DFT-r2SCAN predicts that MgClF (magnesium chloride fluoride) (space group P213) has a density of 2.99 g/cm³, an energy above competing phases of 109 meV/atom and a cohesive energy of 4.19 eV/atom. DFT-r2SCAN predicts that PbYNa (space group F-43m) has a density of 5.45 g/cm³ and a cohesive energy of 3.05 eV/atom. DFT-HSE06 gives Na4Li11Nb5O20 (space group Pmn21) a density of 3.21 g/cm³ and an energy above competing phases of 13 meV/atom. DFT-r2SCAN predicts that IrAgKF7 (space group C2/c) has a density of 4.58 g/cm³, an energy above competing phases of 43 meV/atom and a cohesive energy of 3.60 eV/atom. DFT-r2SCAN gives LiTi2B5C (space group Amm2) a density of 3.79 g/cm³, an energy above competing phases of 190 meV/atom, a cohesive energy of 6.20 eV/atom and a states at Fermi level of 0.19 per eV per atom. DFT-r2SCAN predicts that Ru7Sc4Si2As4 (space group I4/mmm) has a density of 7.87 g/cm³, an energy above competing phases of 67 meV/atom, a cohesive energy of 5.62 eV/atom and a states at Fermi level of 0.28 per eV per atom. DFT-r2SCAN gives MgCuAs (space group Cmcm) a density of 5.10 g/cm³, an energy above competing phases of 80 meV/atom, a cohesive energy of 3.19 eV/atom and a states at Fermi level of 0.30 per eV per atom. DFT-r2SCAN gives IrPS (space group Pmn21) a density of 9.03 g/cm³ and a cohesive energy of 5.33 eV/atom. Measurements on IrPS (pyrite type) find a density of 9.4 g/cm³ (298 K, X-ray density).